- transformation of surface-bound Mo(NH3)F into surface-bound Mo(NH2)(HF) on the Mo/N-terminated (001) facet of β-phase Mo2N: RPBE//rev-vdW-DF2 (remark: this method puts whole depositions too far uphill) reaction energy (each species adsorbed separately) 0.98 eV